First-principles data

Formula & Space group & Case & Functional & Mean outward displacement of first-shell atoms from the defect site [Å] & Maximum displacement of a host atom from its unrelaxed position [Å] \\
\hline
scandium aluminum nitride Sc$_7$AlN$_8$ & P2/m & neutral Vac$_{\mathrm{Sc}}$ center (site 2 of 5), 32-atom cell & DFT (r2SCAN) & 0.118 & 0.119 \\